DFT results

Pt4Pd5In4 (space group P-1), Sn substituting for In (site 2 of 2), 1 in 8; HSE06; density of states within about 0.4 eV of the Fermi level 0.339 states/eV per atom
W2Ta2SSe7 (space group Pm, No. 6), neutral interstitial Cu atom, 24 atoms/cell; HSE12s; density of states within about 0.4 eV of the Fermi level 0.317 states/eV per atom